Computed values

Formula; Space group; Theory; HSE06 refractive index; HSE06-calculated refractive-index anisotropy Δn
sodium tetrafluoroaluminate; P2_1/m; HSE06, on the structure from r2SCAN, of the electrons alone, at long wavelengths; 1.364; 0.011